Within r²SCAN, a Ga atom (bonded to 4 O; to 5 O without the defect; 3.48 Å from the defect) at an O vacancy (charge +2; the missing O was bonded to 1 In and 2 Ga; nearest metals Ga at 2.1 Å, Ga at 2.3 Å, In at 2.4 Å, Ga at 3.1 Å and Ga at 3.2 Å) in amorphous In-Ga oxide (In:Ga = 1:5) (remark: not checked against measurements; a learned potential made the glass; includes a lasting rearrangement of the glass; without the cell's charged background, about 0.2 eV higher per unit of positive charge; with the core hole its sign may differ) is found to have an initial-state ΔBE(Ga 1s) vs. the Ga mean in the defect-free film of 0.29 eV and a defect-induced initial-state shift in the Ga 1s binding energy of the same atom of -0.19 eV. Within r²SCAN, a Ga atom (bonded to 5 O; 3.66 Å from the defect) at an O vacancy holding one H (charge -1; as H on metal; the missing O was bonded to 2 Ga and 1 Zn; nearest metals Zn at 1.8 Å, Ga at 1.8 Å, Ga at 2.4 Å, Ga at 3.0 Å and Ga at 3.2 Å) in a-Ga-Zn-O (cation ratio Ga:Zn = 2:1) (remark: not checked against measurements; a learned potential made the glass; it may ionize in a larger cell; metals trap two of the electrons; without the cell's charged background, about 0.2 eV higher per unit of positive charge; with the core hole its sign may differ) is found to have an initial-state ΔBE(Ga 1s) vs. the Ga mean in the defect-free film of -0.21 eV and a defect-induced initial-state shift in the Ga 1s binding energy of the same atom of -0.04 eV. A Ga atom (bonded to 4 O; 2.55 Å from the defect) at an O vacancy holding one H (charge +1; as H on metal; the missing O was bonded to 3 Ga; nearest metals Ga at 1.7 Å, Ga at 2.7 Å, Ga at 2.8 Å, Ga at 3.1 Å and Ga at 3.4 Å) in a-Ga-Zn-O (cation ratio Ga:Zn = 5:1) was studied in r²SCAN (remark: not checked against measurements; a learned potential made the glass; without the cell's charged background, about 0.2 eV higher per unit of positive charge; with the core hole its sign may differ), where its initial-state ΔBE(Ga 1s) vs. the Ga mean in the defect-free film equals -0.26 eV and its defect-induced initial-state shift in the Ga 1s binding energy of the same atom equals -0.03 eV.